With r2SCAN meta-GGA, we obtain for the (010) surface of Ta2W4Mo in Cm, #8 (slab thickness = 4.5 Å) a mean distance to the nearest neighbour of 2.595 Å, a distance between the film's outermost nuclei of 2.498 Å and a shortest distance between two atoms of 2.549 Å.